Calculated properties

formula & system & theory & remark & result \\
\hline
Ga$_2$O$_3$ (amorphous) & Ga atom (neighbours O at 1.89, 1.94, 1.95 and 2.05 Å; H at 1.62 Å; nearest metal Ga at 2.73 Å; 1.62 Å from the defect) at interstitial H (charge -1; as H on metal; nearest metals Ga at 1.6 Å, Ga at 2.0 Å, Ga at 2.7 Å, Ga at 2.8 Å and Ga at 3.2 Å) & HSE06 on r²SCAN geometries & such values missed their lab check; a learned potential made the glass; usually not the lowest form at this charge & ⁷¹Ga quadrupole coupling constant (C_Q) -24.4 MHz; asymmetry parameter η of the electric field gradient tensor 0.15 \\
a-InGaZnO$_4$ (low density, 5.53 g/cc) & Ga atom (neighbours O at 1.83, 1.83 and 1.86 Å; H at 1.63 Å; nearest metal Zn at 3.09 Å; 1.63 Å from the defect) at an O vacancy holding two H (charge 0; as two H on metals; the missing O was bonded to 1 Ga and 2 Zn; nearest metals Zn at 1.7 Å, Ga at 2.2 Å, Zn at 2.6 Å, Zn at 3.3 Å and Ga at 3.7 Å) & HSE06 on r²SCAN geometries & such values missed their lab check; a learned potential made the glass; includes a lasting rearrangement of the glass & ⁷¹Ga quadrupole coupling constant (C_Q) 7.8 MHz; asymmetry parameter η of the electric field gradient tensor 0.75 \\
amorphous indium gallium zinc oxide with an atomic ratio of In:Ga:Zn = 2:1:1 & Ga atom (bonded to 4 O; 2.95 Å from the defect) at interstitial H (charge -1; as H on metal; nearest metals In at 1.8 Å, Zn at 2.0 Å, In at 2.8 Å, In at 2.9 Å and Ga at 2.9 Å) & HSE06 on r²SCAN geometries & such values missed their lab check; a learned potential made the glass; usually not the lowest form at this charge & ⁷¹Ga quadrupole coupling constant (C_Q) 23.5 MHz \\
amorphous In-Ga-Zn oxide (In:Ga:Zn = 1:3:2) & Ga atom (with a share of the trapped electrons; neighbours O at 1.86, 1.89 and 1.90 Å; nearest metal Ga at 2.51 Å; 1.6 Å from the defect) at an O vacancy (charge 0; the missing O was bonded to 1 In and 2 Ga; nearest metals Ga at 1.5 Å, Ga at 1.6 Å, In at 2.7 Å, Zn at 3.3 Å and In at 3.5 Å) & HSE06 on r²SCAN geometries & such values missed their lab check; a learned potential made the glass & ⁷¹Ga quadrupole coupling constant (C_Q) -16.3 MHz; asymmetry parameter η of the electric field gradient tensor 0.43 \\
amorphous indium gallium oxide with an atomic In:Ga ratio of 2:1 & Ga atom (bonded to 4 O; 3.43 Å from the defect) at an O vacancy (charge +2; the missing O was bonded to 2 In and 2 Ga; nearest metals Ga at 2.2 Å, In at 2.6 Å, In at 2.7 Å, Ga at 2.7 Å and Ga at 3.4 Å) & DFT-r2SCAN & such values missed their lab check; a learned potential made the glass & ⁷¹Ga quadrupole coupling constant (C_Q) 13.5 MHz; asymmetry parameter η of the electric field gradient tensor 0.56 \\
amorphous gallium zinc oxide with an atomic Ga:Zn ratio of 2:1 & Ga atom (bonded to 4 O; 3.21 Å from the defect) at an O vacancy holding one H (charge -1; as H on metal; the missing O was bonded to 2 Ga and 2 Zn; nearest metals Ga at 1.1 Å, Ga at 1.7 Å, Zn at 2.5 Å, Ga at 3.2 Å and Zn at 3.4 Å) & HSE06 on r²SCAN geometries & such values missed their lab check; a learned potential made the glass; metals trap two of the electrons, and in HSE06 such forms are almost never as stable as charge +1; includes a lasting rearrangement of the glass & ⁷¹Ga quadrupole coupling constant (C_Q) 15.0 MHz \\
amorphous Ga-Zn oxide (Ga:Zn = 5:1) & Ga atom (bonded to 5 O; 3.13 Å from the defect) at an O vacancy (charge +2; the missing O was bonded to 3 Ga and 1 Zn; nearest metals Ga at 2.1 Å, Ga at 2.3 Å, Ga at 2.8 Å, Zn at 2.9 Å and Ga at 3.1 Å) & DFT-r2SCAN & such values missed their lab check; a learned potential made the glass; includes a lasting rearrangement of the glass & ⁷¹Ga quadrupole coupling constant (C_Q) 19.7 MHz; asymmetry parameter η of the electric field gradient tensor 0.51 \\